Calculated properties

Formula & Symmetry & Theory & Result \\
\hline
kyanite-type Al2GeO5 & - & r2SCAN shifted to the HSE06 gap & zero-frequency electronic refractive index 1.74; ε_inf 3.01; refractive index at 589 nm 1.75; long-wavelength Δn 0.015; birefringence at 589 nm 0.015; constringence 69 \\
calcium bromide chloride & P2_1/m, #11 & r2SCAN+rVV10 & m*_DOS,h 1.9 m_e; NV (300 K) 6.3e+19 cm⁻³; splitting of the top two valence bands 0.30 eV \\